First-principles data

Q: What does transition-state theory on r2SCAN+rVV10 give for the reaction [C5H13O2Si]* + Ru(tmm)(CO)3 → [C5H13O2Si]Ru(tmm)(CO)2* + CO (Ru(tmm)(CO)3 = tricarbonyl(trimethylenemethane)ruthenium) at a full inhibitor layer of trimethoxy(propyl)silane (bound by Si(nPr)(OMe)3 + H* → SiC5H13O2* + CH4O; 2.8 per nm²) on amorphous SiO2 with 4.1 OH per nm² (1.45 nm² cell, gas at 10 Pa) (remark: not checked against measurements; an unconfirmed saddle; one patch of a glass that a learned potential made; the separated products may be too high; the slab has a lower form; with estimated vibrations)?
A: The log10 of net reaction events per site per second at 150 °C, disregarding competing reactions is -17.3, the log10 of net reaction events per site per second at 250 °C, disregarding competing reactions is -14.3 and the log10 of net reaction events per site per second at 350 °C, disregarding competing reactions is -12.3.

Q: What does transition-state theory on rev-vdW-DF2//r2SCAN+rVV10 give for the reaction N-H* + Ru(EtCp)2 → N-Ru(EtCp)* + EtCpH (Ru(EtCp)2 = bis(ethylcyclopentadienyl)ruthenium) at a full inhibitor layer of benzoic acid (bound by PhCOOH + NH2* → C7H5O2* + NH3; 4.3 per nm²), less one molecule per cell, on amorphous Si<sub>3</sub>N<sub>4</sub> with surface densities of 4.3 NH<sub>2</sub> and 4.3 NH per nm² (1.16 nm² periodic slab, gas held at 10 Pa) (remark: not checked against measurements; from a constrained structure, not a true saddle; its edge-sharing tetrahedra may be unusually reactive; one patch of a glass that a learned potential made; the final products' energy is unknown; the slab has a lower form; with estimated vibrations)?
A: The log10 of net reaction events per site per second at 150 °C, disregarding competing reactions is -58.1, the log10 of net reaction events per site per second at 250 °C, disregarding competing reactions is -47.3 and the log10 of net reaction events per site per second at 350 °C, disregarding competing reactions is -39.9.

Task: estimate the transition-state theory on rev-vdW-DF2//r2SCAN+rVV10 result for the reaction HfCp(NMe2)3 → C11H22HfN3* + H* (by C-H scission; HfCp(NMe2)3 = (cyclopentadienyl)tris(dimethylamido)hafnium) at a full inhibitor layer of C6H6 (bound by C6H6 → C6H6*; 2.5 per nm²) on clean Ru(0001) (1.57 nm² periodic slab, gas held at 10 Pa) (remark: not checked against measurements; assumes that the H is carried off; includes a rearrangement of the surface; the inhibitors move aside, over an unknown barrier; with estimated vibrations).
Answer: log10 of net reaction events per site per second at 150 °C, disregarding competing reactions -18.0, log10 of net reaction events per site per second at 250 °C, disregarding competing reactions -15.9 and log10 of net reaction events per site per second at 350 °C, disregarding competing reactions -14.4